Calculated properties

formula  system  theory  remark  result
baddeleyite (zirconia)  Y substituting for Zr neighboring Si substituting for Zr, charge 0, spin 1/2, about C1 symmetry, nucleus: Zr with 7 O at 2.05 to 2.31 Å, 2.12 Å from the atom with the most spin  PBEsol on HSE06 geometries  a lower, rearranged state exists  ⁹¹Zr quadrupole coupling constant C$_Q$ -27.2 MHz; local spin population from Voronoi analysis -0.010 electrons
rutile germanium dioxide  Sb substituting for Ge neighboring As substituting for Ge, charge 0, atom: O with 1 Ge at 1.83 Å, 1 Sb at 1.91 Å and 1 As at 2.14 Å, 1.9 Å from the defect  r2SCAN ΔSCF  such values missed their lab check  O 1s XPS chemical shift relative to the defect-free host -0.64 eV; initial-state contribution to the O 1s core-level shift relative to the perfect crystal -0.37 eV; final-state term of the O 1s CLS (referenced to the defect-free bulk) -0.27 eV